Simulation summary

ZrPdSn in P63mc
functional: MACE-MPA-0 (machine-learned potential)
B_0: 101 GPa